Calculated properties

When the neutral Hf_Ti defect in Hf3Ti2Sb3 (hafnium titanium antimonide) [P6_3/mcm] (periodic cell with 32 atoms) is calculated with HISS, the D(E) averaged from about 0.4 eV below to about 0.4 eV above EF is 0.568 states/eV per atom.
When the Au_Cu defect in Cu2SnTe3 (copper tin telluride) [Cm] (1-in-10 replacement) is calculated with DFT (r2SCAN), the D(E) averaged from about 0.4 eV below to about 0.4 eV above EF is 0.176 states/eV per atom.
We ran optB88-vdW on W substituting for Sc in ScZrTe [P4/nmm] (1 in 8) and found that its D(E) averaged from about 0.4 eV below to about 0.4 eV above EF is 0.764 states/eV per atom.
When the neutral V_Pd defect in intermetallic Pd2Ag2Al [I4/mmm] (periodic cell with 25 atoms) is calculated with DFT (PBEsol), the D(E) averaged from about 0.4 eV below to about 0.4 eV above EF is 0.289 states/eV per atom.
We ran DFT (PBEsol) on the neutral Pb_Ba defect in Ba2PbRuO6 (barium lead ruthenium oxide) [I4/m] (periodic cell with 30 atoms) and found that its D(E) averaged from about 0.4 eV below to about 0.4 eV above EF is 0.373 states/eV per atom, its spin polarization ratio near the Fermi energy is 39.00 %, its total magnetic moment per cell is 6.535 Bohr magnetons and its largest local magnetic moment (spin contribution) is 1.380 Bohr magnetons.
When intermetallic Ti4MoRu3 [P4/mmm] is calculated with DFT (r2SCAN), the D(E) averaged from about 0.4 eV below to about 0.4 eV above EF is 0.544 states/eV per atom.
We ran r2SCAN-L on the Al_Sb defect in YGa2Sb (yttrium gallium antimonide) [P4/mmm] (1-in-8 replacement) and found that its D(E) averaged from about 0.4 eV below to about 0.4 eV above EF is 0.396 states/eV per atom.
When the neutral V_Zn defect (next to 8 La, 2 Pt and 4 Zn) in intermetallic La6PtZn5 [C2/m] (periodic cell with 36 atoms) is calculated with r2SCAN+D3(BJ), the D(E) averaged from about 0.4 eV below to about 0.4 eV above EF is 0.821 states/eV per atom.
When the Zr_Al defect (6-fold site) in delta-Pd2Al3 [P-3m1] (11.1% Zr substitution) is calculated with hybrid DFT (HSE06), the D(E) averaged from about 0.4 eV below to about 0.4 eV above EF is 0.268 states/eV per atom.
When the neutral Au_i defect in intermetallic Ni6AuAg3In2 [P3m1] (periodic cell with 36 atoms) is calculated with DFT (LDA), the D(E) averaged from about 0.4 eV below to about 0.4 eV above EF is 1.028 states/eV per atom.
We ran DFT (PBEsol) on the In_Sn defect in intermetallic CaLaPt4Sn2 [P-6m2] (1-in-8 replacement) and found that its D(E) averaged from about 0.4 eV below to about 0.4 eV above EF is 0.498 states/eV per atom.
When a neutral Ag interstitial in LaAg8Zn4 [C2/m] (26-atom cell) is calculated with DFT (PBEsol), the D(E) averaged from about 0.4 eV below to about 0.4 eV above EF is 0.371 states/eV per atom.
When Ir substituting for Ti in Ti2Ag [I4/mmm] (1 in 18) is calculated with HSEsol, the D(E) averaged from about 0.4 eV below to about 0.4 eV above EF is 0.552 states/eV per atom.
When the neutral V_O defect in Ti3IrO (titanium iridium oxide) [I4/mcm] (periodic cell with 30 atoms) is calculated with optPBE-vdW, the D(E) averaged from about 0.4 eV below to about 0.4 eV above EF is 0.885 states/eV per atom.
We ran DFT (LDA) on the neutral V_C defect (next to 3 Nb and 3 Ta) in Ta3Nb2TiC6 (tantalum niobium titanium carbide) [P-1] (periodic cell with 24 atoms) and found that its D(E) averaged from about 0.4 eV below to about 0.4 eV above EF is 0.342 states/eV per atom.
When the neutral Au_Pd defect (next to 4 Au, 6 Pd and 2 Sb) in Pd5Au2Sb (palladium gold antimonide) [C2/m] (periodic cell with 32 atoms) is calculated with hybrid DFT (HSE06), the D(E) averaged from about 0.4 eV below to about 0.4 eV above EF is 0.323 states/eV per atom.